PBE predicts that ordered In0.6Ga0.4Sb0.6As0.4 (space group Imm2, no. 44) has a density ρ of 5.329 g/cm^3, a mean nearest-neighbour distance of 2.701 Å, an a-axis lattice constant of 4.446 Å, a b of 4.456 Å, a lattice parameter c of 31.42 Å and an avg. NN distance at the Sb site (4 neighbors) of 2.764 Å.
SevenNet-l3i5 (machine-learned potential) gives W2Ta2HfC5 (space group Imm2, no. 44) (uniaxial strain ε = +2.4% along [010]) a mean atomic volume of 11.3 A^3/atom.
PBE predicts that B2 AuMg (space group Pm-3m, no. 221) has an electronic DOS in a window of about ±0.2 eV centered on the Fermi energy of 0.284 states/eV per atom, a mean carrier speed at the Fermi energy of 13.63 10⁵ m/s, a polycrystalline shear modulus in the Voigt-Reuss-Hill approximation of 35.86 GPa, an isotropic Young's modulus in the Voigt–Reuss–Hill (VRH) scheme of 94.32 GPa and an elastic stiffness coefficient c44 of 55.88 GPa.
MACE-MPA-0 (machine-learned potential) gives PdPtFeMn (space group Cmmm, no. 65) an incompressibility of 157 GPa.
PBEsol predicts that δ1-molybdenum mononitride has an electronic density of states at the Fermi level N(EF) of 0.542 states/eV per atom and a mean carrier speed at the Fermi energy of 6.370 10⁵ m/s.
LDA predicts that ordered Mg0.2Zn0.8O (space group I-4m2, no. 119) (-4.5% (100) biaxial strain) has a hole effective mass (harmonic mean over directions) of 0.589 mₑ.
PBE gives ordered ReS1.5Se0.5 (space group P-3m1, no. 164) an electronic DOS in a window of about ±0.4 eV centered on the Fermi energy of 0.847 states/eV per atom.
rev-vdW-DF2 predicts that WSSe (space group P3m1, no. 156) has an elastic stiffness coefficient c13 of 30.16 GPa, an elastic stiffness coefficient c33 of 42.99 GPa and an elastic stiffness coefficient c44 of 10.49 GPa.